First-principles data

Mo4S5SeTe2 (space group P3m1, no. 156) (at 2 gigapascals) was studied in r2SCAN+D3(BJ), where its density of states within about 0.4 eV of the Fermi level equals 0.082 states/eV per atom.

Within DFT (PBE), TiTaNbC3 (space group P-3m1, no. 164) (at 8 gigapascals) is found to have a density of states within about 0.4 eV of the Fermi level of 0.307 states/eV per atom.

Cd3Cu4O7 (space group Imm2, no. 44) was studied in DFT (PBEsol), where its density of states within about 0.4 eV of the Fermi level equals 0.358 states/eV per atom, its spin polarisation near the Fermi level equals -1.23 % and its largest spin moment on one atom equals 0.072 μB.

B2 MgAg (space group Pm-3m) was studied in DFT (PBEsol), where its density of states within about 0.4 eV of the Fermi level equals 0.283 states/eV per atom.

VMoN2 (space group P-3m1) was studied in DFT (PBE), where its density of states within about 0.4 eV of the Fermi level equals 0.456 states/eV per atom.

Bi7AsTe4 (space group P3m1, no. 156) was studied in r2SCAN+rVV10, where its density of states within about 0.4 eV of the Fermi level equals 0.443 states/eV per atom.

Cu2Sc3GaO8 (space group R-3m) (-3% biaxial strain in the (11-20) plane) was studied in DFT (PBE), where its density of states within about 0.4 eV of the Fermi level equals 0.456 states/eV per atom, its spin polarisation near the Fermi level equals -78.22 %, its largest spin moment on one atom equals 0.595 μB and its mean in-plane stress, positive in tension equals -6.040 GPa.

Within DFT (PBE), CoNi3Si8 (space group Cmmm, no. 65) is found to have a density of states within about 0.4 eV of the Fermi level of 0.193 states/eV per atom.

Within AM05, cobalt monosilicide (CoSi) (space group Pnma, no. 62) is found to have a density of states within about 0.4 eV of the Fermi level of 0.581 states/eV per atom and a largest spin moment on one atom of 0.001 μB.

Si8C7Ge (space group Pm) (-0.5% biaxial strain in the (001) plane) was studied in PBE+D3(BJ), where its density of states within about 0.4 eV of the Fermi level equals 0.090 states/eV per atom.

Within DFT (PBEsol), BiAsPI (space group P3m1, no. 156) (at 2 gigapascals) is found to have a density of states within about 0.4 eV of the Fermi level of 0.360 states/eV per atom.

Ta3C2Si (space group P63/mmc) (-1.5% biaxial strain in the (0001) plane) was studied in r2SCAN meta-GGA, where its density of states within about 0.4 eV of the Fermi level equals 0.418 states/eV per atom, its energy relative to the unstrained cell equals 5.447 meV/atom and its mean in-plane stress, positive in tension equals -4.359 GPa.